Computed values

| formula | space group | method | signed inversion gap at the r2SCAN level (positive if normal, negative if inverted) [eV] |
|---|---|---|---|
| monoclinic Sb₂AsS₂ | No. 12 | r2SCAN with spin-orbit coupling | 0.76 |
| In2GeSe | I-42d | r2SCAN with spin-orbit coupling | 0.29 |
| tetragonal Ag₂ZnGeTe₄ | No. 82 | r2SCAN with spin-orbit coupling | 0.26 |
| half-Heusler YPtSb | - | r2SCAN with spin-orbit coupling | 0.34 |
| tetragonal AgHg₂InTe₄ | No. 121 | r2SCAN with spin-orbit coupling | -0.13 |
| kesterite Ag₂ZnSnTe₄ | - | r2SCAN with spin-orbit coupling | 0.27 |
| tetragonal Cd₂OTe | No. 122 | r2SCAN with spin-orbit coupling | 0.12 |
| Ag2HgGeTe4 | I-4 | r2SCAN with spin-orbit coupling | 0.04 |
| monoclinic BiTeSe | No. 12 | r2SCAN with spin-orbit coupling | 0.27 |